Computed values

## monoclinic GeSi₇ in #13, neutral Geᵢ, Si-rich case, periodic cell with 32 atoms
LDA results
remark: doubtful: it includes the strain energy of another functional's geometry
formation energy: 3.17 eV